SnAg<sub>3</sub> in #139, (100) surface, slab thickness = 8.4 Å
functional: BLYP
remark: doubtful: it includes the strain energy of another functional's geometry
surface formation energy: 0.28 J m⁻²

Mg<sub>3</sub>BN<sub>3</sub> in #194, Mo-for-Mg substitution (4-fold site), substitution level 1/24
functional: HSE06
remark: doubtful: differences from other cells or methods may come from unequal k-meshes, smearings or other settings
largest single-site spin moment (m<sub>max</sub>): 1.009 μ_B